First-principles data

formula, space group, theory, remark, result
AgCl3K, #15, DFT-r2SCAN, doubtful: two programs disagree under PBEsol, reflectance at 589 nm 9.383 %
Sr6ZnAl, Pmmm, DFT-PBEsol, -, average volume per atom 40 A^3/atom